[rev-vdW-DF2] Pd(111) with S at the transition state for inward diffusion, sulfur coverage 1.7 nm⁻², connecting the most favorable sites at most 2.15 Å and 2.15–4.3 Å beneath the surface (remark: the saddle leads to a state with a displaced host atom): height h of S above the top atoms of the bare surface = -1.10 angstrom, nearest-neighbor S–Pd distance = 2.24 angstrom, partial charge on S from Bader analysis = -0.02 e